Computed values

PtTa$_{2}$S$_{2}$Se$_{4}$, sheet
functional: PBEsol
remark: doubtful
work function: 5.25 eV

CoGa2 (Fddd), (010) surface, 4.3 Å film
functional: AM05
work function: 4.28 eV

LaCu$_{2}$Zn$_{4}$(101) (I4/mmm), 12.1 Å thin film
functional: MS-B86bl
work function: 4.33 eV

Hf$_{3}$Mn$_{2}$Ir(110) (P4/mmm), 8.9 Å thin film
functional: PBEsol
work function: 4.34 eV